Zr-Fe-Ga compound ZrFe2Ga (Fm-3m), using the TiFe2Ga cell parameters by PBEsol+DMFT (remark: doubtful: a control may not isolate what it is meant to, or may not be quite as described) → largest lasting moment of a d shell in the paramagnet 0.391 μB, largest instantaneous moment of a d shell 1.704 μB, mass enhancement of the quasiparticles 1.491
Fe8Co3Ni (C2/m) by PBEsol+DMFT → largest lasting moment of a d shell in the paramagnet 2.006 μB, largest instantaneous moment of a d shell 2.457 μB